Within r2SCAN+rVV10, a surface O atom (bonded to 3 Ru, and to Si of the adsorbate; 0.2 Å above the adsorbate-free surface's top heavy atom) beside intact adsorbed Si2Cl6 on Ru(0001), with a quarter layer of O in hcp hollows (2×2) (coverage 0.99 per nm²) (remark: at best metastable, as a reacted form is lower) is found to have a min. O-Ru bond distance of 2.11 Å, a max. O-Ru bond distance of 2.17 Å and a length of the O-Si bond to the adsorbed species of 1.78 Å.